P42/mnm Bi2MgO6(110) on F-43m ZnS(110); r2SCAN+rVV10; interface separation energy: 1.13 J/m^2; closest atomic contact across the interface: 1.61 Å; potential step due to the interface dipole: 1.24 eV
cubic Rb₂TeCl₆(111) deposited on hexagonal CdSe(101̄0); r2SCAN+rVV10; interface separation energy: 0.242 J/m^2; closest atomic contact across the interface: 2.84 Å; potential step due to the interface dipole: -1.03 eV
WSeS/Mo₀.₇₅W₀.₂₅Se₂ vdW heterojunction; HSE06 with r2SCAN's spin-orbit shift; calculated bandgap of Mo₀.₇₅W₀.₂₅Se₂: 1.78 eV; calculated bandgap of WSeS: 1.90 eV
cubic ThSe(100)/rhombohedral LaCuO₂(011̄2) contact; r2SCAN+rVV10 with HSE06 band edges (remark: this method failed a lab check: a barrier's change between two metals on one substrate); n-SBH: 0.462 eV; p-SBH: 3.36 eV
cubic RuSi(100)/cubic SiC₂N₄(100) junction; r2SCAN+rVV10 with HSE06 band edges; VBO (RuSi − SiC₂N₄): 1.75 eV; CBO (RuSi − SiC₂N₄): -3.12 eV
cubic Au(100)/trigonal Hf₂N₂S(011̄1) contact; r2SCAN+rVV10 with HSE06 band edges (remark: this method failed a lab check: a barrier's change between two metals on one substrate); n-SBH: 0.761 eV; p-SBH: 0.989 eV
tetragonal BaMoO₄(112) deposited on orthorhombic Sb₂S₃(101), coincidence cell 3; r2SCAN+rVV10; interface separation energy: 0.404 J/m^2; closest atomic contact across the interface: 2.04 Å; potential step due to the interface dipole: -0.489 eV
orthorhombic NbB(010)/orthorhombic Ca₂SnO₄(010) contact, coincidence cell 4; r2SCAN+rVV10 with HSE06 band edges (remark: this method failed a lab check: a barrier's change between two metals on one substrate); n-SBH: 0.402 eV; p-SBH: 4.07 eV
Pm-3m YPd3(110) on P6322 Ni3N(0001); r2SCAN+rVV10; interface separation energy: 3.42 J/m^2; closest atomic contact across the interface: 2.36 Å; ΔΦ (YPd₃ relative to Ni₃N): -0.821 eV
tetragonal Sr₃Ti₂O₇(001)/tetragonal Cu₂ZnSnS₄(001) junction, coincidence cell 2; r2SCAN+rVV10 with HSE06 band edges; VBO (Sr₃Ti₂O₇ − Cu₂ZnSnS₄): -1.66 eV; CBO (Sr₃Ti₂O₇ − Cu₂ZnSnS₄): 0.459 eV
Pm-3n Nb3Au(111) on P63mc ZnS(0001)A [4H polytype]; r2SCAN+rVV10; closest atomic contact across the interface: 2.35 Å; potential step due to the interface dipole: -0.614 eV
cubic CaSe(100)/hexagonal MoSe₂(0001) junction; r2SCAN+rVV10 with HSE06 band edges; VBO (CaSe − MoSe₂): 0.242 eV; CBO (CaSe − MoSe₂): 1.69 eV
tetragonal ScNd₂Si₂ (310) surface [P4/mbm, tetragonal]; r2SCAN; work function Φ: 3.36 eV
trigonal SiO₂(101̄0) deposited on orthorhombic BaSiN₂(010); r2SCAN+rVV10; closest atomic contact across the interface: 2.53 Å
ZrSeS/PtSeTe vdW heterojunction; r2SCAN+rVV10 (remark: unreliable, as it has next to no gap); Eb: 14.3 meV Å⁻²; interlayer distance d: 3.51 Å; interface dipole barrier: 0.251 eV
MgO(001) covered by CuZn(110); r2SCAN+rVV10; equilibrium interfacial distance d0: 2.70 Å